Ag2Tl2Rb3CsTe4 (Pm) by PBE0-1/3 → bulk modulus 17 GPa
Al2GaP3 (Imm2), +1% uniaxial strain along [100] by DFT-PBEsol → energy relative to the unstrained cell 0.772 meV/atom, uniaxial stress, positive in tension 1.252 GPa
Ti2CdZnMg2O8 (Imm2) by DFT-HSE06 → calculated band gap 3.96 eV
NbRh3Ge2 (P4/mmm) by DFT-HSE06 → energy of formation -0.56 eV/atom
Sn2Zr (Fddd) by SCAN → density of states within about 0.2 eV of the Fermi level 0.334 states/eV per atom
BiAgSrBa (F-43m) by DFT-HSE06 → lowest optical phonon at the zone centre (negative if imaginary) 53.96 cm⁻¹
SnGeSi8 (Cm) by DFT-HSE06 (remark: doubtful: it includes the strain energy of another functional's geometry) → energy of mixing from GeSi4 and SnSi4 in the C2/m structure 5.221 meV/atom
Hf3BN2 (Immm) by DFT (LDA) → volume 11.8 Å³/atom